{"compound": "CuRbO", "space_group": "I4/mmm", "system": "radium atom occupying a rubidium lattice site (RaRb), 1 out of 12", "method": "PBEsol0", "calculated electronic gap between occupied and empty levels [eV]": 0.000}
{"compound": "GaPb15S8Te8", "space_group": "Cm", "method": "r²SCAN", "calculated electronic gap between occupied and empty levels [eV]": 0.000}